HSE06 on r2SCAN geometries gives an O atom (bonded to 2 In and 1 Ga; 3.35 Å from the defect) at an O vacancy (charge 0; the missing O was bonded to 3 In and 1 Ga; nearest metals In at 1.9 Å, In at 2.0 Å, In at 2.5 Å, Ga at 2.5 Å and Ga at 2.9 Å) in amorphous form of InGaZnO4 (remark: such values missed their lab check; a learned potential made the glass) a quadrupole coupling C_Q of ¹⁷O of 4.97 MHz. r2SCAN with semicore states gives an O atom (bonded to 3 Ga at 1.82 to 1.98 Å) in amorphous form of Ga2O3 (quenched, defect-free, sample ID 3) (remark: such values missed their lab check; a learned potential made the glass) a quadrupole coupling C_Q of ¹⁷O of 5.13 MHz.